Computed values

Q: What does PBE0-D3(BJ) give for the gas-phase reaction Al(EtCp)Cl2 → AlHCl2 + cyclo[C(CHCH3)CHCHCHCH] (remark: a bond opens before this saddle, over an unknown barrier)?
A: The magnitude of the imaginary frequency at the transition state is 453 cm⁻¹, the length of the breaking C-H bond in the transition state is 1.904 angstrom, the length of the breaking Al-C bond in the transition state is 2.256 angstrom and the forming Al-H bond distance at the TS is 1.645 angstrom.

Task: estimate the PBE0-D3(BJ) result for the gas-phase reaction ZnH2 + H2S → ZnH(SH) + H2.
Answer: imaginary frequency of the transition state (absolute value) 1099 cm⁻¹, S-H distance of the breaking bond at the TS 1.651 angstrom, Zn-H distance of the breaking bond at the TS 1.696 angstrom, internuclear distance of the partially formed H-H bond in the activated complex 1.104 angstrom and transition-state Zn-S bond length (bond being formed) 2.481 angstrom

Task: estimate the PBE0-D3(BJ) result for the gas-phase reaction SiCl3OCH(CH3)2 → CH3CHCH2 + SiCl3OH.
Answer: magnitude of the imaginary frequency at the transition state 1149 cm⁻¹, length of the breaking C-H bond in the transition state 1.224 angstrom, length of the breaking C-O bond in the transition state 2.225 angstrom and forming O-H bond distance at the TS 1.508 angstrom

Q: What does PBE0-D3(BJ) give for the gas-phase reaction BMe2(NHiPr) → BMe2(NH2) + propene?
A: The imaginary frequency of the transition state (absolute value) is 2206 cm⁻¹, the C-H distance of the breaking bond at the TS is 1.438 angstrom, the N-C distance of the breaking bond at the TS is 1.965 angstrom and the transition-state N-H bond length (bond being formed) is 1.312 angstrom.

Q: What does PBE0-D3(BJ) give for the gas-phase reaction Mg(Me-amd)2 + H2O → Mg(OH)(Me-amd) + HMe-amd (Me-amd: N,N'-dimethylacetamidinato)?
A: The imaginary frequency of the transition state (absolute value) is 76 cm⁻¹, the O-H distance of the breaking bond at the TS is 1.043 angstrom, the Mg-N distance of the breaking bond at the TS is 2.509 angstrom, the transition-state N-H bond length (bond being formed) is 1.557 angstrom and the transition-state Mg-O bond length (bond being formed) is 2.055 angstrom.

Q: What does PBE0-D3(BJ) give for the gas-phase reaction Zn(NEtMe)2 → ZnH(NEtMe) + MeN=CHMe?
A: The imaginary frequency of the transition state (absolute value) is 672 cm⁻¹, the C-H distance of the breaking bond at the TS is 1.629 angstrom, the Zn-N distance of the breaking bond at the TS is 2.030 angstrom and the transition-state Zn-H bond length (bond being formed) is 1.679 angstrom.

Q: What does PBE0-D3(BJ) give for the gas-phase reaction Ti(NiPr2)4 → TiH(NiPr2)3 + iPrN=CMe2?
A: The imaginary frequency of the transition state (absolute value) is 219 cm⁻¹, the C-H distance of the breaking bond at the TS is 1.835 angstrom, the Ti-N distance of the breaking bond at the TS is 2.668 angstrom and the transition-state Ti-H bond length (bond being formed) is 1.773 angstrom.

Q: What does PBE0-D3(BJ) give for the gas-phase reaction In(NEt2)3 + NH3 → In(NH2)(NEt2)2 + HNEt2?
A: The imaginary frequency of the transition state (absolute value) is 1297 cm⁻¹, the N-H distance of the breaking bond at the TS is 1.267 angstrom, the In-N distance of the breaking bond at the TS is 2.236 angstrom, the transition-state N-H bond length (bond being formed) is 1.353 angstrom and the transition-state In-N bond length (bond being formed) is 2.223 angstrom.

Task: estimate the PBE0-D3(BJ) result for the gas-phase reaction Mo(OMe)4 → MoH(OMe)3 + HCHO (remark: a ground state's spin is unsure).
Answer: imaginary frequency of the transition state (absolute value) 832 cm⁻¹, C-H distance of the breaking bond at the TS 1.539 angstrom, Mo-O distance of the breaking bond at the TS 2.037 angstrom and transition-state Mo-H bond length (bond being formed) 1.705 angstrom

Task: estimate the PBE0-D3(BJ) result for the gas-phase reaction Ga(iBu)3 → GaH(iBu)2 + Me2C=CH2.
Answer: imaginary frequency of the transition state (absolute value) 650 cm⁻¹, C-H distance of the breaking bond at the TS 1.728 angstrom, Ga-C distance of the breaking bond at the TS 2.150 angstrom and transition-state Ga-H bond length (bond being formed) 1.669 angstrom

Q: What does PBE0-D3(BJ) give for the gas-phase reaction Sr(NEtMe)2 → SrH(NEtMe) + MeN=CHMe?
A: The imaginary frequency of the transition state (absolute value) is 212 cm⁻¹, the C-H distance of the breaking bond at the TS is 2.299 angstrom, the Sr-N distance of the breaking bond at the TS is 2.552 angstrom and the transition-state Sr-H bond length (bond being formed) is 2.231 angstrom.

Task: estimate the PBE0-D3(BJ) result for the gas-phase reaction SnCp2 + H2O → SnCp(OH) + CpH.
Answer: imaginary frequency of the transition state (absolute value) 1030 cm⁻¹, O-H distance of the breaking bond at the TS 1.316 angstrom, Sn-C distance of the breaking bond at the TS 3.612 angstrom, transition-state C-H bond length (bond being formed) 1.332 angstrom and transition-state Sn-O bond length (bond being formed) 2.158 angstrom